Simulation summary

compound  symmetry  case  functional  remark  result  measured
Mo2IrPt5  Amm2, No. 38  biaxial ε∥ = +2%, (001) plane  r2SCAN  -  density of states within about 0.2 eV of the Fermi energy 0.716 states/eV per atom; strain energy per atom 17.11 meV atom⁻¹; average in-plane normal stress (+ tensile, − compressive) 8.962 GPa  -
CoAg3Cu4  P2/m  -  r2SCAN  -  density of states within about 0.2 eV of the Fermi energy 0.344 states/eV per atom; spin polarisation of the electronic states near the Fermi level -14.50 %; maximum local spin moment 1.952 μ_B  -
VRuGa  P63/mmc, No. 194  -  rMS-RPBEl  -  density of states within about 0.2 eV of the Fermi energy 0.667 states/eV per atom  -
PdAu2Zn5  I4/mmm, No. 139  12 GPa  LDA  -  density of states within about 0.2 eV of the Fermi energy 0.204 states/eV per atom  -
NpNi2Ge2  I4/mmm, No. 139  -  PBEsol  not the ground state  density of states within about 0.2 eV of the Fermi energy 2.108 states/eV per atom; spin polarisation of the electronic states near the Fermi level 57.80 %; maximum local spin moment 3.417 μ_B  -
CoPt3  I4/mmm, No. 139  -  HISS  -  density of states within about 0.2 eV of the Fermi energy 0.586 states/eV per atom; spin polarisation of the electronic states near the Fermi level -48.71 %; maximum local spin moment 2.466 μ_B  CoPt3 (L1_2 ordered, Pm-3m): ordered moment 1.64 μB (for Co, bulk, chemically ordered, polarized neutron scattering)
Ti2VSi3  Amm2, No. 38  biaxial ε∥ = +1%, (010) plane  r2SCAN  -  density of states within about 0.2 eV of the Fermi energy 0.534 states/eV per atom; strain energy per atom 1.769 meV atom⁻¹; average in-plane normal stress (+ tensile, − compressive) 2.288 GPa  -
Ta2MoGe2Si4  C2, No. 5  12 GPa  r2SCAN  -  density of states within about 0.2 eV of the Fermi energy 0.289 states/eV per atom  -
CoAu5Ga2Bi2  P3m1, No. 156  -  PBEsol  -  density of states within about 0.2 eV of the Fermi energy 0.440 states/eV per atom  -
InAl2C  P63/mmc  at 4 GPa  r²SCAN+rVV10  -  density of states within about 0.2 eV of the Fermi energy 0.118 states/eV per atom  -
Ge2PbC2  Ima2  -  TM  -  density of states within about 0.2 eV of the Fermi energy 0.349 states/eV per atom  -
CrOF2  P4/mmm, No. 123  -  LDA  not the ground state  density of states within about 0.2 eV of the Fermi energy 0.311 states/eV per atom; average electron speed at the Fermi level 4.237 10⁵ m/s; spin polarisation of the electronic states near the Fermi level 52.46 %; polycrystalline shear modulus in the Voigt-Reuss-Hill approximation 83.19 GPa; E_Hill 212.1 GPa; C11 357.7 GPa  -